Simulation summary

Task: estimate the HSE06 result for a complex of an oxygen self-interstitial and indium incorporated on the gallium sublattice in monoclinic Ga2O3 (charge -1, spin 1/2, on the Ga site with 6 O at a mean 2.00 Å, about C1 symmetry, nucleus: In with 7 O at 2.10 to 2.29 Å, part of the defect, 2.29 Å from the atom with the most spin) (remark: this charge is never the stable one; the isotropic part lacks core polarization).
Answer: isotropic ¹¹⁵In hyperfine coupling a -162 MHz and axial ¹¹⁵In hyperfine coupling b (A∥ = a + 2b) -4.65 MHz

Task: estimate the ωB97M-V/C-PCM//B3LYP-D4 result for the aqueous cleavage of the Si-Ge bond of SiH2-Ge on an edge of a ten-atom cage cut from silicon and capped with H, as on a (100) face, with Si elsewhere (a cluster model of SiGe) by water (3 further explicit waters, in pure water, an alternative to the lowest path found, associative path) (remark: this method missed its lab check; rough, as a constrained structure stands in for a saddle; a structure keeps a stray imaginary mode; ωB97M-V's barriers for Ge and SiGe are far above those from measured etch rates).
Answer: Gibbs energy barrier at 25 °C (largest rise from the reactants or any minimum reached first) 119.9 kJ/mol

Q: What does r2SCAN on r2SCAN+rVV10 geometries give for the reaction Si-N + HCl → Si-Cl + H-N of one molecule with one Si-N bond in a-Hf2Si2O5N2 (at one 1.7 Å bond picked for a low transition state, with the attacked Si bonded to 3 O and 1 N, and the leaving N to 2 Si and 2 Hf at angles of 88°, 121° and 142° to the bond) (remark: barely checked against measurements; a learned potential made the glass; probably about 0.2 eV too low, to judge by coupled cluster on molecules; the search is unsure in glasses with a metal; the highest of 2 saddles; the attacked bond doesn't fully break)?
A: The transition-state energy (relative to the free gas and the empty glass) is 1.13 eV.

Task: estimate the RPBE on r2SCAN geometries result for iridium incorporated on the nickel sublattice in orthorhombic Ni2Si (space group Pnma) (the lowest of the inequivalent sites, rich limits set by the pure elements or spontaneous vacancies, ignoring other compounds) (remark: not checked against measurements).
Answer: solution energy (Ni-rich, Ir from bulk Ir) 0.00 eV and solution energy (Si-rich, Ir from bulk Ir) -0.77 eV

Task: estimate the one-shot HSE06 on r2SCAN+rVV10 orbitals and geometries result for a free-standing (001) slab of antipolar orthorhombic (Pbca) Hf0.5Zr0.5O2 with 6 cation layers (indexed on a 10.0 × 5.2 × 5.1 Å cell, Hf and Zr in alternate planes, bare, doped with 2 Gd for Hf and 1 O vacancy per 53 Å² cell, dopants in the second cation layer) (remark: the same calculation in r2SCAN+rVV10 missed its lab check; includes a lasting rearrangement of the host; the doped film is only metastable with the dopants in the middle; includes a rearrangement of a face with the dopants in the middle).
Answer: segregation energy from the film's middle (negative if favorable) -0.607 eV per Gd

Task: estimate the r²SCAN result for O-deficient, In-doped monoclinic HfO2 (P21/c), 6.25% of cation sites holding In and 1.56% of O sites empty for charge neutrality (clamped to the polar phase's (001) plane at +2% biaxial strain, in its own lowest orientation, one quasi-random Hf30In2O63 cell) (remark: not checked against measurements).
Answer: energy relative to the polar Pca21 film -92.3 meV per formula unit

Task: estimate the B3LYP-D4/C-PCM result for the second transition state in the aqueous cleavage of the Si-O bond of Si(CH2CH2CF3)(CH3)2-OSiH3 (a cluster model of a silylated oxide or low-k film) by HF2⁻ (3 further explicit waters, etchant at 1 mol/L, associative path; at this point: Si-O breaks and H transfer).
Answer: Si-O distance (bond to the leaving group) 2.336 Å and magnitude of the imaginary frequency 108 cm-1

Task: estimate the optB88-vdW//rev-vdW-DF2 result for the surface step HCl_ads → Cl_ads + H_ads on CoSi2(111) (Si-terminated) with 5.4 N per nm² preadsorbed (1.12 nm² cell) (remark: the same calculation in rev-vdW-DF2 missed its lab check on clean surfaces' barriers; the surface itself rearranges; the layer rearranges into a lower form than its reference; an adsorbed state may be short-lived; only a state on top of the layer, and a chemisorbed one may have been missed; counts from the reactant's rearranged layer; may include a further rebuilding of the surface; the layer is metastable).
Answer: activation barrier from the adsorbed reactant 0.23 eV

Task: estimate the ωB97X-D3(BJ) result for an intermediate species in the vapor-phase ligand exchange of Zr(CH3)F3 with Al(CH3)3 producing Zr(CH3)2F2 and Al(CH3)2F (singlet, with both the old and the new bonds, off the path).
Answer: Al-F distance (bond that the reaction forms) 1.80 Å and Al-F Mayer bond order (bond that the reaction forms) 0.66

Q: What does RPBE give for tetragonal RuO2 (space group P4_2/mnm) (rutile-type structure, in shear on (010) along [001], other stresses relaxed) (remark: the same calculation in r2SCAN missed its lab check; in r2SCAN an instability sets in before the peak; the crystal gives way abruptly)?
A: The ideal shear strength (first peak of the true stress) is 23.3 GPa.

Task: estimate the r²SCAN result for As on Si's site at the perfect 60° dislocation in cubic Si (space group Fd-3m) (Burgers vector 1/2⟨110⟩, line along ⟨110⟩, glide plane (111), core structure: glide set, with a 5/7 ring and its core atoms paired along the line, one defect per 15.4 Å of line).
Answer: distance from As to its nearest atom (at the core, charge +1) 2.36 Å, Löwdin charge of As (at the core, charge +1) -0.01 e, distance of its best site from the core's centre (charge +1) 2.8 Å and excess Voronoi volume of its best site in the clean core (charge +1) -0.3 %

Q: What does PBEsol give for the band of the O-H stretch of hydrogen-bonded OH bonded to Si (one mode per cell) at the reacting site before the step O-MoCl4* + N2H4 → O-MoCl3(NHNH2)* + HCl (earlier: MoCl5 binds at O-H and loses Cl as HCl) on α-cristobalite SiO2(101) with 4.9 single silanols per nm² (1.6 nm² cell) (remark: such values missed their lab check in r2SCAN+rVV10)?
A: The harmonic wavenumber is 3428 cm-1.

Task: estimate the HSE06-D3//r2SCAN+rVV10 result for HBr on hexagonal La2O3(0001) after fluorination, bearing 15.0 F per square nanometre (coverage 0.83 per nm², reacted: split into Br (on La) and H (on F), 1 Br-H bond opened) (remark: not checked against measurements; one of several forms of this termination; the surface is metastable, as it has a lower form; other products may be lower).
Answer: reactive adsorption energy from the gas (negative if exothermic) -0.61 eV

Task: estimate the r2SCAN+rVV10 on rev-vdW-DF2 geometries result for an ordered monolayer of the carboxylic acid C8H8O2 (R-COOH → RCOO* + ½ H2, R = benzyl) on clean copper (100) surface (5.26 molecules per nm², 2 per cell) (remark: this kind of calculation missed its lab check; such changes were mostly too negative).
Answer: change in work function on coating -0.64 eV

Task: estimate the HSE06 result for an interstitial manganese atom in zinc-blende Si0.5Ge0.5 (an ordered alloy, charge 0, spin 3/2, about C3v symmetry, nucleus: Mn with 4 Si at 2.43 to 2.53 Å and 6 Ge at 2.77 to 2.86 Å, part of the defect and with the most spin) (remark: the ground state is unsure).
Answer: net spin on the atom (in its Voronoi cell) 3.605 electrons, net s spin on the atom (in its PAW sphere) 0.022 electrons, net p spin on the atom (in its PAW sphere) 0.019 electrons and net d spin on the atom (in its PAW sphere) 3.483 electrons

Task: estimate the PBEsol on r2SCAN geometries result for vacancy-assisted rhenium migration in cubic RuTi (space group Pm-3m) (on Ru's site, paired with a vacancy of Ru, rich limits set by the pure elements or spontaneous vacancies, ignoring other compounds) (remark: the same calculation in r2SCAN missed its lab check; diffusion in real samples may be far faster).
Answer: activation energy of diffusion with equilibrium vacancies (Ru-rich) 7.17 eV and activation energy of diffusion with equilibrium vacancies (Ti-rich) 5.66 eV

Q: What does ωB97X-D3(BJ) give for the metathesis reaction Zr(CH3)Cl3 + Al(CH3)3 → Zr(CH3)2Cl2 + Al(CH3)2Cl in the gas phase?
A: The Zr-C distance (new bond in the first product) is 2.18 Å, the Zr-C Mayer bond order (new bond in the first product) is 1.06, the Hirshfeld charge on the Zr in the first product is 0.69 e, the Al-Cl distance (new bond in the second product) is 2.11 Å, the Al-Cl Mayer bond order (new bond in the second product) is 1.14 and the Hirshfeld charge on the Al in the second product is 0.58 e.

Q: What does r2SCAN molecular dynamics give for the recoil ejection of Ge from the surface of initially bare Ge(100), with buckled dimers (p(2×2)), then modified (added O: 3.1 per nm²) (kick along the outward normal to the Ge atom, which has 1 Ge-Ge and 3 Ge-O bonds to the surface and is outermost, 1.28 nm² cell at 0 K, one trajectory after a recoil of 4.322 eV, the departing fragment being the kicked atoms with any ligands that hung on them, less any that have broken away) (remark: may be off, as the trajectory didn't conserve energy well)?
A: The kinetic energy of the departing fragment along the normal (at 235.39 fs) is 0.23 eV.

Task: estimate the HISS result for osmium incorporated on the germanium sublattice in rutile GeO2 (space group P4_2/mnm) (net spin 2 μB at charge 0 and 1 μB at charge -1) (remark: this method missed its lab check).
Answer: transition level above valence band (0/-1) 4.30 eV and transition level below conduction band (0/-1) 0.74 eV

Q: What does HSE06 on r2SCAN geometries give for the nearest metal to an H on metal at an O vacancy holding two H (charge 0) in amorphous indium gallium zinc oxide with an atomic ratio of In:Ga:Zn = 2:1:2 (remark: such values missed their lab check, which had only other elements; a learned potential made the glass; some sites include a lasting rearrangement of the glass)?
A: The size of the quadrupole coupling C_Q of ¹¹⁵In (mean over 7 sites where that is In) is 296 MHz, the size of the quadrupole coupling C_Q of ¹¹⁵In (lowest of 7 sites where that is In) is 122 MHz, the size of the quadrupole coupling C_Q of ¹¹⁵In (highest of 7 sites where that is In) is 493 MHz and the scatter (1σ) of the size of the quadrupole coupling C_Q of ¹¹⁵In (over 7 sites where that is In) is 139 MHz.

Task: estimate the PBEsol ΔSCF on HSE06 geometries result for a C atom (bonded to 4 Si at 1.89 to 1.90 Å; 3.2 Å from the defect's centre; 3.2 Å into the 4H-SiC from the interface at the C face (000-1) of 4H-SiC) at interstitial H (charge +1; 2.3 Å into the 4H-SiC from the interface at the C face (000-1) of 4H-SiC) in a stack of nitrided SiO2 on the polar faces of 4H-SiC (remark: atoms' shifts narrowly missed their lab check; one small model of the interface).
Answer: core-level C 1s binding-energy shift (relative to the mean line inside the 4H-SiC without the defect) 0.42 eV, initial-state part of the C 1s shift (relative to the mean line inside the 4H-SiC without the defect) 0.44 eV and final-state (screening) part of the C 1s shift (relative to the mean line inside the 4H-SiC without the defect) -0.02 eV

Q: What does harmonic transition-state theory on RPBE//rev-vdW-DF2 give for the surface step CpRh(cod)* → Rh(cyclo[CCHCHCHCH])(cod)* + H* on the Rh(111) surface (cod: 1,5-cyclooctadiene) (remark: an adsorbate's ring lies on the surface, and has nearly left its metal)?
A: The log10 of the backward rate constant in s⁻¹ (300 °C, per site at unit coverages) is -1.5.

Q: What does harmonic transition-state theory on rev-vdW-DF2 give for the elementary step Ru(C2H5)Cl3* → Ru(C2H4)Cl3* + H* at the Al/Ru-terminated (110) surface of RuAl (remark: this method missed its lab check on barriers)?
A: The log10 of the forward rate constant in s⁻¹ (200 °C) is 8.1, the log10 of the forward rate constant in s⁻¹ (300 °C) is 8.9, the log10 of the forward rate constant in s⁻¹ (400 °C) is 9.5 and the log10 of the backward rate constant in s⁻¹ (300 °C, per site at unit coverages) is 6.2.

Task: estimate the harmonic transition-state theory on rev-vdW-DF2 result for the reaction WCl6* → WCl5* + Cl* on Si-terminated tetragonal WSi2(112) precovered with 4.8 CH3 per nm² (1.24 nm² cell) (remark: this method missed its lab check on clean surfaces' barriers; includes a transfer of charge that depends on the cell, and is probably overstated; the barrier may be too high, as the path starts above the reactants' lowest state; the layer rearranges into a higher form than its reference, and a lower one may exist).
Answer: log10 of the forward rate constant in s⁻¹ (200 °C) 5.3, log10 of the forward rate constant in s⁻¹ (300 °C) 6.6 and log10 of the forward rate constant in s⁻¹ (400 °C) 7.5

Task: estimate the HSE06 result for a complex of an interstitial hydrogen atom and nitrogen incorporated on the oxygen sublattice in theta-Al2O3 (space group C2/m) (in its lowest form at each charge) (remark: the pair may not be bound; its two charges lie on unlike sites or axes; not checked against measurements).
Answer: transition level above valence band (+2/0) 0.77 eV, pressure coefficient of the transition level's height above the valence band (+2/0) -9 meV/GPa and pressure coefficient of the transition level's depth below the conduction band (+2/0) 55 meV/GPa

Q: What does HISS give for a regular O atom near the interface of Al2O3 on cation-terminated In0.5Ga0.5As(001) (1.5 Å into the amorphous Al2O3 from interface 2, the lower cation-terminated (001) face of In0.5Ga0.5As against Al2O3, total charge +1, reaction: H in a bond of the channel → H on the interface's O) (remark: one path at one site in one model; the bonds that change differ from those named; not checked against measurements)?
A: The forward barrier is 1.16 eV.

Q: What does HSE06 (partly with r2SCAN force constants) + T-matrix and Boltzmann transport give for gold incorporated on the hafnium sublattice in m-HfO2 (charge -3, Au relaxed off the site, like an interstitial beside a vacancy, no free-carrier scattering, averaged over directions) (remark: the same calculation in r2SCAN missed its lab check on dopants that give free carriers; the defect's scattering is probably a little low; the host's anharmonic force constants fit less well than usual)?
A: The threshold defect concentration (lowering the lattice thermal conductivity at 300 K by 10%) is 1.3e+19 cm⁻³ and the threshold defect concentration (lowering the lattice thermal conductivity at 300 K by 50%) is 2.2e+20 cm⁻³.

Q: What does r²SCAN give for Mn interstitial in carbon-doped oxide (SiCOH) with CH3:Si = 2:3 (charge +1, mean over cells) (remark: the glass is a bond-switching model)?
A: The Bader charge of Mn (at the start of migration) is 1.04 e, the net spin moment (at the start of migration) is 5.5 μB, the distance from Mn to its nearest atom (at the start of migration) is 2.09 Å and the strain energy of the glass (at the start of migration) is 1.84 eV.

Task: estimate the PW6B95-D3(BJ)//ωB97X-D3(BJ) result for the gas-phase formation of MoO(HCOO)Cl2 and HCl from MoOCl3 and HCOOH by protonolysis (remark: the same calculation in ωB97M-V missed its lab check on transition metals' reaction enthalpies).
Answer: reaction enthalpy at 298 K -17.7 kJ/mol

Q: What does PBEsol with a finer k-mesh on r2SCAN+rVV10 geometries give for a shorted capacitor of wurtzite Al0.67Sc0.33N (0001) between Ir(111) electrodes (8 cation planes thick, ordered alloy with zigzag chains of the rarer cation, fcc Ir strained to fit the film, abrupt single-domain model, polarized from bottom to top, with one N moved from the film's outermost layer into the electrode at the top interface, one per 55 Å², neutral cell) (remark: not checked against measurements)?
A: The energy to move that N into the electrode is 2.95 eV.

Q: What does PBE0-D3(BJ) on r2SCAN+rVV10 geometries give for the reaction Se-Se + H2 → Se-H + H-Se of one molecule with one Se-Se bond in a-As2Se3 (lowest found in a search over such bonds) (remark: the same calculation in r2SCAN+rVV10 missed its lab check on reaction energies; a learned potential made the glass)?
A: The reaction energy (from the free gas and the empty glass, negative if favourable) is -0.11 eV.

Task: estimate the rev-vdW-DF2 result for the reaction Si2H6* → 2 SiH3* on Si-terminated TaSi2(10-12) precovered with 7.9 CH3O per nm² (1.53 nm² cell) (remark: this method missed its lab check on clean surfaces' barriers; the layer has a lower arrangement that the search missed; the surface itself rearranges; counts from the reactant's rearranged layer; the top may be too high, as its layer is in a higher form than the reactant's; the search may have missed a lower arrangement of the layer; may include a further rebuilding of the surface; any barrier to entering the layer is left out).
Answer: energy of the transition state relative to the gas-phase reactant 1.61 eV